formula  case  method  remark  result
a-InGaZnO4 (cooling rate 3 K/ps)  Ga atom (with a share of the trapped electrons; neighbours O at 1.87, 1.87 and 1.92 Å; nearest metal In at 2.61 Å; 1.47 Å from the defect) at an O vacancy (charge 0; the missing O was bonded to 1 In, 1 Ga and 1 Zn; nearest metals Ga at 1.5 Å, Zn at 1.8 Å, In at 1.8 Å, In at 3.4 Å and Zn at 3.4 Å)  LAK ΔSCF on r2SCAN geometries  not checked against measurements; a learned potential made the glass  gallium 2p core-level binding energy minus its mean value in the film without defects -0.23 eV
normal-density amorphous SiO2 generated by bond switching  one CO2 molecule, deepest energy well in a single cell, centered 2.68 Å from the closest atom of the undisturbed matrix, with a closest contact of 2.73 Å between C and O  PBE0-D3(BJ) on r2SCAN+rVV10 geometries  not checked against measurements; the glass is a bond-switching model  energy of solution from the gas phase (negative if energetically favourable) -0.42 eV